K2CaCdSb2 (space group P-4m2), Bi substituting for Cd (Bi_Cd), sublattice concentration 1/4 / DFT (PBEsol) (remark: doubtful: the moment doesn't fit the electron count, so bands are partly filled on this k-mesh) / total spin moment m_s of the cell 0.704 Bohr magnetons / highest spin magnetic moment among all atomic sites 0.156 Bohr magnetons
K8Na3Tl13 (space group R-3m) / DFT (LDA) (remark: doubtful: it includes the strain energy of another functional's geometry) / ΔH_f -0.17 eV/atom
Al3B2As5 (space group I-4m2), neutral B vacancy (V_B), 50-atom supercell / TM / computed largest spacing between adjacent energy levels near the Fermi level 0.520 eV / computed energy gap between occupied and unoccupied states 0.000 eV
LuTi7Co8 (space group Fd-3m), distant pair / rVV10 / electronic density of states near the Fermi level (within about 0.4 eV) 1.028 states/eV per atom / spin polarization near the Fermi level 20.39 % / highest spin magnetic moment among all atomic sites 0.975 Bohr magnetons